Relaxed structures from a DFT study of Se on As's site at the As core of the 30° Shockley partial in GaAs (F-43m)

They can include metastable forms and reference structures, such as a clean host or a free molecule. Learned potentials proposed many of the starting structures, and made any amorphous part.

The defect in the dipole's cell (As287Ga288Se, net moment 1 μB), relaxed in r2SCAN:
576
Lattice="21.4436 -19.6645 0.9696 20.3312 19.6645 -0.8532 0 0 16.0337" pbc="T T T"
As 12.496 9.409 -0.361
Ga 28.726 10.236 -0.284
As 17.197 6.132 -0.186
As 24.154 6.124 -0.152
Ga 19.52 6.943 -0.151
Ga 26.461 6.941 -0.204
As 19.492 9.396 -0.163
As 26.43 9.393 -0.207
Ga 14.833 10.218 -0.234
Ga 21.811 10.211 -0.156
As 14.857 12.676 -0.205
Ga 17.261 3.681 -0.117
Ga 24.22 3.672 -0.098
As 21.813 12.666 -0.12
Ga 17.19 13.488 -0.131
Ga 24.125 13.486 -0.147
As 24.157 15.941 -0.071
Ga 22.029 0.399 0.044
As 17.253 15.943 -0.045
Ga 19.585 16.776 -0.017
As 12.908 -0.426 0.095
Ga 15.177 0.388 0.055
Ga 26.86 -2.857 0.235
Ga 12.951 -2.896 0.282
As 31.643 -3.585 0.394
Ga 10.726 -6.256 0.475
Ga 31.623 -6.066 0.493
As 10.716 -3.845 0.479
As 8.396 -6.995 0.601
Ga 6.125 -2.877 0.731
Ga 34 -2.807 0.861
As 6.211 -0.408 0.899
Ga 3.954 0.423 0.968
As 41.22 -0.425 1.102
Ga 38.932 0.411 1.162
As 4.221 2.877 1.208
As 34.161 -0.366 1.28
Ga 6.572 3.69 1.277
As 6.629 6.146 1.369
Ga 34.489 3.746 1.506
As 34.527 6.188 1.536
Ga 8.964 6.936 1.555
Ga 11.328 10.256 1.616
Se 11.431 2.794 1.683
As 32.19 2.995 1.675
As 13.679 6.128 1.722
Ga 29.91 6.999 1.672
As 29.892 9.438 1.695
Ga 13.833 3.684 1.813
Ga 27.681 3.68 1.85
As 27.623 6.136 1.791
Ga 16.023 6.941 1.805
As 15.999 9.398 1.784
As 22.965 9.39 1.844
Ga 18.328 10.211 1.838
Ga 25.275 10.206 1.806
As 25.268 12.656 1.84
As 9.503 -0.592 1.921
As 18.435 2.854 1.907
As 25.383 2.856 1.909
Ga 20.749 3.672 1.918
As 20.683 6.123 1.861
Ga 22.996 6.938 1.853
As 18.341 12.667 1.876
Ga 20.663 13.487 1.894
As 23.221 -0.42 2.046
As 30.042 -0.409 1.954
Ga 25.521 0.403 2.008
As 20.713 15.943 1.979
Ga 23.032 16.776 1.959
As 16.278 -0.421 2.104
Ga 11.722 0.258 2.111
Ga 18.576 0.404 2.063
As 18.73 -16.79 2.21
Ga 21.042 -15.959 2.177
As 21.044 -3.686 2.188
Ga 16.401 -2.876 2.213
Ga 23.355 -2.871 2.19
As 21.106 -13.503 2.252
Ga 16.498 -12.669 2.312
Ga 23.424 -12.683 2.262
As 16.502 -10.219 2.334
As 23.448 -10.227 2.289
Ga 18.81 -9.406 2.29
Ga 25.771 -9.412 2.331
As 18.789 -6.953 2.272
As 25.767 -6.956 2.305
Ga 14.151 -6.152 2.348
Ga 21.1 -6.139 2.256
As 14.105 -3.697 2.294
As 28.052 -3.679 2.283
Ga 30.372 -2.821 2.319
Ga 28.091 -6.134 2.376
Ga 32.169 0.655 2.376
As 30.448 -10.256 2.481
Ga 11.876 -9.435 2.463
As 11.859 -6.992 2.49
As 32.793 -6.934 2.534
Ga 9.552 -2.955 2.459
Ga 7.239 -6.191 2.623
As 7.255 -3.749 2.687
Ga 35.136 -6.149 2.757
As 35.19 -3.692 2.843
Ga 37.547 -2.89 2.938
Ga 7.511 0.391 2.896
As 2.839 -0.422 2.972
Ga 0.554 0.418 3.033
As 37.788 -0.437 3.148
Ga 35.506 0.365 3.245
As 7.779 2.832 3.275
As 35.616 2.854 3.46
As 10.17 6.072 3.58
Ga 33.379 6.99 3.559
As 12.495 9.407 3.648
Ga 10.125 3.594 3.66
Ga 31.084 3.848 3.69
As 31.051 6.262 3.68
Ga 12.496 6.936 3.708
Ga 28.739 10.224 3.721
As 28.842 2.861 3.841
As 17.193 6.126 3.827
Ga 26.467 6.949 3.801
As 19.492 9.394 3.845
As 26.434 9.399 3.799
Ga 14.829 10.221 3.777
As 14.848 12.683 3.806
As 14.941 2.838 3.866
As 21.919 2.853 3.932
Ga 17.268 3.674 3.895
Ga 24.222 3.671 3.908
As 24.161 6.125 3.855
Ga 19.518 6.94 3.858
Ga 21.81 10.21 3.852
As 21.817 12.666 3.887
Ga 17.181 13.489 3.882
Ga 24.131 13.486 3.861
As 24.174 15.944 3.937
Ga 22.063 0.402 4.039
Ga 28.914 0.381 3.979
As 17.235 15.944 3.975
Ga 19.564 16.775 3.996
As 19.768 -0.419 4.058
As 26.629 -0.422 4.055
Ga 15.086 0.386 4.094
As 22.184 -16.784 4.175
Ga 17.577 -15.965 4.231
Ga 24.512 -15.953 4.186
As 17.578 -3.693 4.213
As 24.531 -3.692 4.217
Ga 19.878 -2.871 4.182
As 12.774 -0.447 4.218
As 17.639 -13.506 4.298
As 24.581 -13.497 4.269
Ga 19.948 -12.684 4.264
Ga 26.91 -12.681 4.335
As 19.965 -10.228 4.291
Ga 15.348 -9.411 4.349
Ga 22.28 -9.41 4.289
As 15.327 -6.963 4.335
As 22.266 -6.956 4.269
Ga 17.63 -6.145 4.277
Ga 24.585 -6.144 4.293
Ga 12.943 -2.905 4.305
Ga 26.849 -2.866 4.251
As 13.049 -10.239 4.435
As 26.948 -10.221 4.35
As 29.298 -6.933 4.406
As 31.659 -3.583 4.398
Ga 29.281 -9.405 4.458
Ga 10.682 -6.156 4.496
Ga 31.628 -6.065 4.499
As 10.645 -3.689 4.513
As 8.389 -6.995 4.609
Ga 6.161 -2.906 4.734
Ga 34.039 -2.845 4.854
As 6.341 -0.439 4.888
Ga 32.254 0.65 4.859
Ga 4.044 0.417 4.966
As 41.154 -0.424 5.128
Ga 38.866 0.413 5.202
As 4.244 2.876 5.207
As 34.376 -0.432 5.275
Ga 6.591 3.69 5.276
As 6.64 6.147 5.371
Ga 34.51 3.751 5.484
As 34.535 6.19 5.542
As 32.227 2.974 5.638
Ga 8.982 6.927 5.555
Ga 11.327 10.258 5.624
As 11.389 2.774 5.707
As 13.68 6.115 5.737
Ga 29.905 7.004 5.711
As 29.892 9.439 5.716
Ga 13.724 3.654 5.821
Ga 27.672 3.683 5.828
As 27.618 6.138 5.799
Ga 16.015 6.938 5.815
As 15.999 9.395 5.791
Ga 18.328 10.208 5.846
Ga 25.273 10.198 5.816
As 30.242 -0.351 5.948
As 18.444 2.855 5.917
As 25.376 2.855 5.919
Ga 20.755 3.672 5.927
As 20.685 6.123 5.869
Ga 22.998 6.936 5.858
As 22.963 9.387 5.852
As 25.259 12.647 5.852
As 18.343 12.664 5.88
Ga 20.663 13.486 5.899
Ga 18.609 0.405 6.043
Ga 25.485 0.402 6.045
As 20.713 15.941 5.979
Ga 23.028 16.778 5.958
As 16.324 -0.428 6.067
As 23.197 -0.423 6.071
As 18.715 -16.787 6.222
Ga 21.03 -15.956 6.189
As 21.042 -3.688 6.201
Ga 16.419 -2.882 6.211
Ga 23.352 -2.873 6.201
As 21.1 -13.5 6.262
Ga 16.504 -12.667 6.317
Ga 23.418 -12.676 6.272
As 16.504 -10.218 6.345
As 23.448 -10.22 6.297
Ga 18.812 -9.406 6.301
Ga 25.773 -9.404 6.343
As 18.789 -6.954 6.285
As 25.774 -6.946 6.313
Ga 14.166 -6.171 6.347
Ga 21.099 -6.14 6.267
As 14.129 -3.719 6.287
As 28.075 -3.659 6.287
Ga 30.401 -2.783 6.318
Ga 11.609 0.361 6.261
Ga 11.881 -9.453 6.445
As 11.873 -7.017 6.443
Ga 28.102 -6.119 6.382
As 30.451 -10.261 6.484
As 32.789 -6.932 6.545
Ga 7.232 -6.215 6.637
Ga 9.527 -3.019 6.622
As 7.226 -3.776 6.722
Ga 35.13 -6.147 6.777
As 35.174 -3.689 6.879
As 2.842 -0.418 6.937
Ga 37.525 -2.878 6.959
Ga 0.561 0.421 7.005
Ga 7.333 0.427 6.975
As 37.702 -0.418 7.201
As 9.505 -0.624 7.253
Ga 35.408 0.444 7.334
As 7.751 2.85 7.296
As 35.598 2.901 7.481
Ga 10.138 3.603 7.623
As 10.154 6.082 7.599
Ga 33.375 6.985 7.567
Ga 31.085 3.727 7.676
As 31.071 6.179 7.679
Ga 12.486 6.937 7.708
As 12.494 9.409 7.655
Ga 28.727 10.223 7.733
As 28.813 2.884 7.84
As 17.199 6.133 7.833
Ga 26.461 6.937 7.812
As 26.429 9.388 7.809
Ga 14.83 10.217 7.784
As 14.855 12.676 7.811
Ga 29 0.44 7.913
As 14.95 2.85 7.851
As 21.917 2.851 7.945
Ga 17.264 3.682 7.898
Ga 24.222 3.671 7.919
As 24.154 6.123 7.865
Ga 19.521 6.943 7.866
As 19.491 9.395 7.854
Ga 21.809 10.208 7.861
As 21.808 12.662 7.897
Ga 17.188 13.488 7.886
Ga 24.119 13.478 7.87
As 24.138 15.932 7.946
As 26.7 -0.41 8.033
As 17.247 15.942 7.972
Ga 19.577 16.776 8.001
As 12.97 -0.463 8.139
As 19.741 -0.418 8.079
Ga 15.216 0.408 8.064
Ga 22.038 0.399 8.06
As 22.189 -16.783 8.175
Ga 17.576 -15.958 8.247
Ga 24.518 -15.952 8.185
As 17.571 -3.691 8.227
As 24.541 -3.683 8.224
Ga 19.873 -2.87 8.193
As 17.637 -13.501 8.31
As 24.583 -13.497 8.271
Ga 19.947 -12.681 8.275
Ga 26.915 -12.688 8.339
As 19.967 -10.226 8.301
Ga 22.282 -9.407 8.299
As 22.271 -6.953 8.278
Ga 17.624 -6.145 8.289
Ga 24.59 -6.138 8.301
Ga 12.989 -2.927 8.301
Ga 26.86 -2.857 8.252
As 13.035 -10.233 8.446
As 26.948 -10.226 8.358
Ga 15.341 -9.418 8.36
As 15.32 -6.967 8.351
As 29.294 -6.936 8.414
As 31.643 -3.584 8.41
Ga 29.281 -9.409 8.461
Ga 10.734 -6.311 8.487
Ga 31.622 -6.065 8.51
As 10.758 -3.901 8.492
As 8.395 -7.009 8.617
Ga 6.103 -2.904 8.745
Ga 34 -2.806 8.878
As 6.136 -0.43 8.905
Ga 3.896 0.44 8.993
As 41.203 -0.425 9.123
Ga 38.92 0.412 9.181
As 4.216 2.885 9.223
As 34.162 -0.365 9.297
Ga 6.576 3.686 9.291
As 6.633 6.145 9.387
Ga 34.489 3.746 9.525
As 34.527 6.187 9.556
Ga 8.975 6.937 9.563
Ga 11.327 10.259 9.631
As 11.428 2.807 9.684
As 32.19 2.995 9.693
As 13.691 6.132 9.734
Ga 29.91 6.995 9.69
As 29.894 9.433 9.713
As 9.583 -0.628 9.793
Ga 13.743 3.676 9.811
As 27.623 6.134 9.808
Ga 16.02 6.949 9.821
As 16.003 9.404 9.801
Ga 25.275 10.203 9.823
As 18.437 2.857 9.925
As 25.382 2.855 9.928
Ga 20.749 3.673 9.935
Ga 27.68 3.678 9.868
As 20.684 6.125 9.878
Ga 22.997 6.938 9.87
As 22.965 9.39 9.861
Ga 18.33 10.215 9.856
As 18.341 12.67 9.892
As 25.267 12.654 9.855
Ga 20.662 13.487 9.912
As 30.042 -0.408 9.971
Ga 25.522 0.403 10.026
As 20.707 15.942 9.995
Ga 23.022 16.773 9.978
As 16.3 -0.419 10.113
As 23.222 -0.42 10.066
Ga 11.771 0.388 10.069
Ga 18.591 0.408 10.076
As 18.725 -16.788 10.226
Ga 21.037 -15.956 10.193
As 21.045 -3.686 10.208
Ga 16.416 -2.873 10.228
Ga 23.356 -2.87 10.208
As 21.103 -13.501 10.269
Ga 16.498 -12.67 10.331
Ga 23.421 -12.681 10.279
As 23.447 -10.225 10.306
Ga 18.81 -9.406 10.309
Ga 25.77 -9.41 10.349
As 18.791 -6.954 10.292
As 25.766 -6.954 10.322
Ga 21.101 -6.138 10.274
As 14.126 -3.712 10.315
As 28.052 -3.678 10.299
Ga 30.372 -2.82 10.336
As 16.502 -10.22 10.355
Ga 14.162 -6.165 10.364
Ga 28.091 -6.133 10.391
Ga 9.563 -3.019 10.427
Ga 32.169 0.655 10.394
As 30.448 -10.253 10.494
Ga 11.882 -9.452 10.479
As 11.872 -7.015 10.504
As 32.793 -6.931 10.55
Ga 7.24 -6.2 10.637
As 7.254 -3.757 10.694
Ga 35.136 -6.148 10.774
Ga 7.494 0.399 10.791
As 35.19 -3.691 10.861
Ga 37.546 -2.89 10.957
As 2.812 -0.425 10.992
Ga 0.534 0.42 11.053
As 37.785 -0.437 11.169
Ga 35.504 0.365 11.265
As 7.795 2.823 11.28
As 35.616 2.854 11.479
Ga 10.163 3.6 11.601
As 10.162 6.082 11.596
Ga 33.38 6.991 11.581
Ga 31.084 3.848 11.708
As 31.051 6.263 11.699
Ga 12.492 6.941 11.706
As 12.496 9.412 11.662
Ga 28.739 10.227 11.738
As 17.196 6.129 11.84
Ga 26.467 6.949 11.818
As 26.435 9.4 11.817
Ga 14.83 10.225 11.792
As 14.849 12.686 11.823
As 14.934 2.855 11.857
As 28.842 2.862 11.859
Ga 17.257 3.676 11.907
Ga 24.22 3.672 11.926
As 24.161 6.125 11.872
Ga 19.518 6.942 11.874
As 19.494 9.396 11.861
Ga 21.812 10.212 11.869
As 21.819 12.668 11.903
Ga 17.182 13.49 11.9
Ga 24.134 13.488 11.877
As 24.179 15.945 11.948
Ga 28.914 0.381 11.997
As 21.916 2.854 11.951
As 17.236 15.945 11.993
Ga 19.565 16.775 12.016
As 19.765 -0.416 12.081
As 26.629 -0.422 12.074
Ga 15.092 0.407 12.082
Ga 22.06 0.403 12.06
As 22.177 -16.783 12.19
Ga 24.505 -15.951 12.201
As 17.577 -3.689 12.235
As 24.531 -3.691 12.236
Ga 19.878 -2.869 12.202
As 12.792 -0.438 12.155
Ga 17.577 -15.964 12.25
As 17.639 -13.505 12.318
As 24.579 -13.496 12.285
Ga 19.948 -12.684 12.283
Ga 26.909 -12.682 12.346
As 19.965 -10.227 12.31
Ga 22.28 -9.41 12.307
As 22.266 -6.956 12.288
Ga 17.63 -6.142 12.297
Ga 24.585 -6.143 12.311
Ga 12.945 -2.893 12.303
Ga 26.849 -2.866 12.269
As 26.947 -10.221 12.366
Ga 15.348 -9.41 12.37
As 15.326 -6.96 12.361
As 29.297 -6.93 12.422
As 31.659 -3.583 12.416
As 13.049 -10.238 12.46
Ga 29.28 -9.401 12.469
Ga 10.687 -6.162 12.493
Ga 31.628 -6.065 12.516
As 10.655 -3.698 12.494
As 8.391 -6.992 12.625
Ga 6.166 -2.9 12.745
As 6.375 -0.435 12.839
Ga 34.04 -2.845 12.872
Ga 32.254 0.65 12.878
Ga 4.065 0.411 12.952
As 41.153 -0.424 13.154
Ga 38.865 0.413 13.225
As 4.235 2.871 13.218
As 34.376 -0.432 13.294
Ga 6.579 3.674 13.266
As 6.639 6.137 13.38
Ga 34.51 3.752 13.503
Ga 8.972 6.944 13.55
As 34.535 6.192 13.563
Ga 11.328 10.259 13.638
As 11.409 2.793 13.689
As 32.228 2.975 13.656
As 13.688 6.128 13.739
Ga 29.904 7.009 13.729
As 29.891 9.446 13.735
Ga 13.731 3.672 13.819
Ga 27.672 3.685 13.845
As 27.619 6.14 13.817
Ga 16.02 6.946 13.827
As 16.003 9.402 13.806
Ga 25.274 10.203 13.833
As 18.436 2.857 13.932
As 25.376 2.856 13.936
Ga 20.749 3.672 13.945
As 20.684 6.124 13.885
Ga 22.997 6.937 13.876
As 22.964 9.389 13.869
Ga 18.331 10.213 13.862
As 18.347 12.667 13.897
As 25.264 12.652 13.869
Ga 20.668 13.489 13.916
As 30.243 -0.351 13.966
As 20.723 15.944 13.995
Ga 23.041 16.78 13.974
As 16.298 -0.419 14.08
As 23.194 -0.422 14.091
Ga 11.59 0.366 14.144
Ga 18.59 0.406 14.061
Ga 25.484 0.402 14.063
As 18.715 -16.788 14.24
Ga 21.031 -15.957 14.208
As 21.04 -3.687 14.221
Ga 16.404 -2.873 14.226
Ga 23.35 -2.872 14.22
As 21.1 -13.501 14.28
Ga 16.503 -12.666 14.337
Ga 23.419 -12.677 14.289
As 23.449 -10.221 14.315
Ga 18.811 -9.404 14.319
As 18.787 -6.952 14.304
As 25.775 -6.947 14.33
Ga 21.098 -6.139 14.285
As 14.11 -3.697 14.306
As 28.075 -3.659 14.305
Ga 30.401 -2.784 14.335
As 16.503 -10.216 14.365
Ga 25.774 -9.404 14.358
Ga 14.155 -6.152 14.364
Ga 28.103 -6.12 14.399
As 30.448 -10.249 14.5
Ga 11.877 -9.435 14.465
As 11.862 -6.994 14.465
As 32.79 -6.931 14.562
Ga 9.533 -2.975 14.58
Ga 7.235 -6.198 14.655
As 7.237 -3.76 14.733
Ga 35.131 -6.146 14.794
As 35.175 -3.689 14.896
As 2.876 -0.418 14.944
Ga 7.401 0.389 14.941
Ga 37.527 -2.878 14.977
As 9.575 -0.605 15.048
Ga 0.587 0.417 15.019
As 37.704 -0.419 15.222
As 7.72 2.833 15.304
Ga 35.41 0.443 15.353
As 35.6 2.9 15.499
Ga 10.047 3.671 15.471
As 10.152 6.116 15.611
Ga 33.372 6.994 15.585
Ga 31.086 3.729 15.693
As 31.07 6.182 15.695
Ga 12.499 6.938 15.71
Ga 29 0.441 15.929
As 14.941 2.837 15.854
As 28.814 2.885 15.857
As 26.7 -0.41 16.049
As 21.915 2.852 15.961
As 19.728 -0.417 16.096
As 22.193 -16.785 16.192
Ga 24.521 -15.957 16.204
As 17.559 -3.686 16.242
As 24.541 -3.684 16.241
Ga 19.864 -2.869 16.21
Ga 17.578 -15.959 16.265
As 17.638 -13.502 16.328
As 24.585 -13.501 16.287
Ga 19.948 -12.682 16.293
Ga 26.915 -12.692 16.348
As 19.968 -10.226 16.318
Ga 22.283 -9.408 16.316
As 22.271 -6.953 16.295
Ga 17.617 -6.14 16.305
Ga 24.591 -6.138 16.317
As 26.949 -10.229 16.373
Ga 15.337 -9.409 16.377
As 15.311 -6.956 16.367
As 29.294 -6.935 16.433
As 13.03 -10.222 16.465
Ga 29.279 -9.408 16.48
